Calculated properties

At the r²SCAN level, an O atom (bonded to 1 Ga and 2 Zn at 1.81 to 2.06 Å) in amorphous ternary oxide containing gallium and zinc in a mole ratio of 2 to 1 (defect-free, melt-quenched sample 2) (remark: such values missed their lab check; a learned potential made the glass) shows a quadrupole coupling C_Q of ¹⁷O of 5.12 MHz and a field-gradient asymmetry η of 0.28.

According to LAK on r²SCAN geometries, an O atom (bonded to 4 In; 4.00 Å from the defect) at interstitial H (charge +1; as a hydroxyl; nearest metals In at 2.6 Å, In at 2.6 Å, Ga at 2.8 Å, In at 2.8 Å and In at 3.2 Å) in amorphous ternary oxide containing indium and gallium in a mole ratio of 3 to 1 (remark: such values missed their lab check; a learned potential made the glass; includes a lasting rearrangement of the glass) has a quadrupole coupling C_Q of ¹⁷O of 2.81 MHz.

According to LAK on r²SCAN geometries, an O atom (bonded to 2 In and 1 Zn at 1.90 to 2.05 Å) in a-InGaZnO (In:Ga:Zn = 2:1:1) (defect-free, melt-quenched sample 2) (remark: such values missed their lab check; a learned potential made the glass) has a quadrupole coupling C_Q of ¹⁷O of 3.86 MHz.

At the LAK on r²SCAN geometries level, an O atom (bonded to 2 In, 1 Ga and 1 Zn at 1.86 to 2.59 Å) in non-crystalline InGaZnO₄ (defect-free, melt-quenched sample 7) (remark: such values missed their lab check; a learned potential made the glass) shows a quadrupole coupling C_Q of ¹⁷O of -2.02 MHz.

At the LAK on r²SCAN geometries level, an O atom (bonded to 2 In, 1 Ga and 1 Zn; 3.61 Å from the defect) at interstitial H (charge -1; as H on metal; nearest metals In at 1.9 Å, In at 2.0 Å, Ga at 2.8 Å, Ga at 3.0 Å and In at 3.3 Å) in a-InGaZnO (In:Ga:Zn = 2:2:1) (remark: such values missed their lab check; a learned potential made the glass; usually not the lowest form at this charge) shows a quadrupole coupling C_Q of ¹⁷O of -1.74 MHz.

At the r²SCAN level, an O atom (bonded to 1 In and 3 Zn; 3.35 Å from the defect) at interstitial H (charge +1; as a hydroxyl; nearest metals In at 2.3 Å, Zn at 2.5 Å, In at 2.6 Å, Zn at 3.0 Å and In at 3.1 Å) in a-InGaZnO (In:Ga:Zn = 2:1:3) (remark: such values missed their lab check; a learned potential made the glass) shows a quadrupole coupling C_Q of ¹⁷O of -2.27 MHz and a field-gradient asymmetry η of 0.89.

According to LAK on r²SCAN geometries, an O atom (bonded to 2 In, 1 Ga and 1 Zn at 1.87 to 2.31 Å) in a-InGaZnO (In:Ga:Zn = 1:4:1) (defect-free, melt-quenched sample 2) (remark: such values missed their lab check; a learned potential made the glass; the sign means little, as η is near 1) has a quadrupole coupling C_Q of ¹⁷O of -2.25 MHz.

At the r²SCAN level, an O atom (bonded to 3 In and 1 Zn at 1.95 to 2.30 Å) in a-InGaZnO (In:Ga:Zn = 5:1:6) (defect-free, melt-quenched sample 1) (remark: such values missed their lab check; a learned potential made the glass) shows a quadrupole coupling C_Q of ¹⁷O of 2.87 MHz and a field-gradient asymmetry η of 0.60.

At the r²SCAN level, an O atom (bonded to 1 Ga and 3 Zn; 3.97 Å from the defect) at an O vacancy holding two H (charge 0; as two H on metals; the missing O was bonded to 2 Ga and 2 Zn; nearest metals Ga at 1.9 Å, Zn at 2.3 Å, Zn at 2.7 Å, Zn at 3.0 Å and Ga at 3.0 Å) in amorphous ternary oxide containing gallium and zinc in a mole ratio of 1 to 1 (remark: such values missed their lab check; a learned potential made the glass; the sign means little, as η is near 1) shows a quadrupole coupling C_Q of ¹⁷O of -2.73 MHz and a field-gradient asymmetry η of 0.93.

According to HSE06 on r²SCAN geometries, an O atom (bonded to 1 In and 2 Ga; 2.73 Å from the defect) at interstitial H (charge -1; as H on metal; nearest metals In at 1.7 Å, Ga at 1.9 Å, Zn at 2.9 Å, Ga at 3.0 Å and Ga at 3.2 Å) in a-InGaZnO (In:Ga:Zn = 3:1:2) (remark: such values missed their lab check; a learned potential made the glass; usually not the lowest form at this charge) has a quadrupole coupling C_Q of ¹⁷O of 6.59 MHz.

At the HSE06 on r²SCAN geometries level, an O atom (bonded to 1 In and 3 Zn at 1.95 to 2.17 Å) in amorphous In-Ga-Zn oxide (In:Ga:Zn = 2:1:2) (defect-free, quenched sample 3) (remark: such values missed their lab check; a learned potential made the glass) shows a quadrupole coupling C_Q of ¹⁷O of 1.18 MHz.

At the HSE06 on r²SCAN geometries level, an O atom (bonded to 3 In at 2.10 to 2.18 Å) in amorphous ternary oxide containing indium and gallium in a mole ratio of 1 to 1 (defect-free, melt-quenched sample 4) (remark: such values missed their lab check; a learned potential made the glass) shows a quadrupole coupling C_Q of ¹⁷O of 6.02 MHz.

At the r²SCAN with semicore states level, an O atom (bonded to 2 In, 1 Ga and 1 Zn at 1.90 to 2.17 Å) in a-InGaZnO (In:Ga:Zn = 4:2:3) (defect-free, melt-quenched sample 1) (remark: such values missed their lab check; a learned potential made the glass) shows a quadrupole coupling C_Q of ¹⁷O of 1.69 MHz.

According to HSE06 on r²SCAN geometries, an O atom (bonded to 2 In and 1 Ga; to 2 In, 1 Ga and 1 Zn without the defect; 2.41 Å from the defect) at interstitial H (charge -1; as H on metal; nearest metals In at 1.8 Å, Zn at 1.9 Å, In at 2.3 Å, Ga at 2.5 Å and Zn at 3.4 Å) in a-InGaZnO (In:Ga:Zn = 5:1:3) (remark: such values missed their lab check; a learned potential made the glass; usually not the lowest form at this charge) has a quadrupole coupling C_Q of ¹⁷O of 4.71 MHz.

At the r²SCAN level, an O atom (bonded to 2 In, 1 Ga and 1 Zn; 3.36 Å from the defect) at interstitial H (charge +1; as a hydroxyl; nearest metals Zn at 2.5 Å, Zn at 2.6 Å, In at 2.8 Å, Zn at 2.8 Å and Zn at 2.9 Å) in a-InGaZnO (In:Ga:Zn = 1:1:2) (remark: such values missed their lab check; a learned potential made the glass) shows a quadrupole coupling C_Q of ¹⁷O of 3.14 MHz and a field-gradient asymmetry η of 0.21.

According to HSE06 on r²SCAN geometries, an O atom (bonded to 3 Ga; 2.96 Å from the defect) at an O vacancy (charge +2; the missing O was bonded to 3 Ga; nearest metals Ga at 2.0 Å, Ga at 2.1 Å, Ga at 2.7 Å, Ga at 3.0 Å and Ga at 3.0 Å) in non-crystalline Ga₂O₃ (remark: such values missed their lab check; a learned potential made the glass) has a quadrupole coupling C_Q of ¹⁷O of 6.83 MHz.